First-principles data

crystal	space group	system	functional	calculated band gap [eV]
NbLi3O4	I4/mmm, tetragonal	P = 6 GPa	GW (G₀W₀@PBEsol)	2.80